compound & space group & functional & result \\
\hline
LaGd$_{2}$Mg$_{3}$Ir$_{2}$Pt & Amm2 & r²SCAN & total magnetic moment per atom 0.00 μ_B/atom \\
PuBi2 & Cmcm & r2SCAN+rVV10 & per-atom electron population of the occupied Pu(6d) states 2.3; per-atom electron population of the occupied Pu(5f) states 5.5; barycentre of the filled part of the Pu 5f band referenced to the Fermi energy -0.95 eV; per-atom electron population of the occupied Bi(6s) states 1.6; barycentre of the filled part of the Bi 6s band referenced to the Fermi energy -10.92 eV; per-atom electron population of the occupied Bi(6p) states 3.1 \\
CrTi$_{3}$V$_{2}$(PO$_{4}$)$_{6}$ & R3 & r2SCAN+U & principal EFG component V$_{zz}$ at the Cr site 0.50 ×10²¹ V/m²; η of the EFG at Cr 0.00; Cr NQCC (absolute value) 1.81 MHz; frequency of the uppermost Cr NQR line 0.905 MHz \\
Bi2AlS4Br & C2/m & r2SCAN+rVV10 & m$_{e}$* along b 0.31 mₑ; electron effective mass at 13° from the normal to the bc plane 0.45 mₑ; m$_{e}$* at 13° from c 0.91 mₑ \\
LaRuRh2B & P4/mmm & r²SCAN & mean atoms-in-molecules (AIM) basin volume for La 18.0 Å³; mean atoms-in-molecules (AIM) basin volume for Ru 17.3 Å³; mean atoms-in-molecules (AIM) basin volume for Rh 17.3 Å³; mean atoms-in-molecules (AIM) basin volume for B 7.3 Å³ \\
KMgNiIO$_{6}$ & P312 & r²SCAN & formation energy -1.37 eV per atom \\
Pd$_{2}$Ge & P4/nmm & r²SCAN & average Bader charge of Pd -0.22 e; average Bader charge of Ge 0.44 e \\
CeCr$_{4}$Se$_{8}$ & R-3m & r²SCAN & V/N 23.6 A^3/atom \\